{"formula": "Sr2MgPd4Sb3", "sg": "P-4m2, No. 115", "xc": "r2SCAN meta-GGA", "calculated band gap [eV]": 0.00}
{"formula": "Co3Mo2Al", "sg": "P4/mmm, No. 123", "xc": "MACE-MPA-0 (machine-learned potential)", "atomic volume [Å³ per atom]": 12.5}
{"formula": "CaZn7O12", "sg": "Im-3, No. 204", "xc": "optPBE-vdW", "heat of formation [eV per atom]": -1.15}
{"formula": "ordered SnPbSe0.5Te1.5", "sg": "Cmmm, No. 65", "xc": "r2SCAN meta-GGA", "atomic volume [Å³ per atom]": 32.4}
{"formula": "NbTiN", "sg": "P4/nmm", "case": "on the lattice of NbCrN", "xc": "GGA-PBEsol", "density of states within about 0.2 eV of the Fermi energy [states/eV per atom]": 0.614, "polycrystalline shear modulus in the Voigt-Reuss-Hill approximation [GPa]": 122.9, "VRH Young's modulus [GPa]": 323.2, "elastic stiffness coefficient c11 [GPa]": 500.3, "elastic stiffness coefficient c12 [GPa]": 302.7, "elastic stiffness coefficient c13 [GPa]": 224.9}
{"formula": "Mn2FeCoNi2", "sg": "P3m1", "xc": "r2SCAN meta-GGA", "density of states within about 0.2 eV of the Fermi energy [states/eV per atom]": 0.658, "spin polarization near E_F [%]": -55.65, "maximum local spin moment [Bohr magnetons]": 3.627}
{"formula": "C5H12N2S", "sg": "P21/c, No. 14", "case": "under an applied pressure of 1 GPa", "xc": "MACE-MPA-0+D3(BJ) (machine-learned potential)", "lowest optical-branch frequency at the BZ center (negative for an imaginary mode) [cm^-1]": 31.39}
{"formula": "AuHg4", "sg": "I4/mmm", "xc": "HSE06 hybrid DFT", "calculated band gap [eV]": 0.00}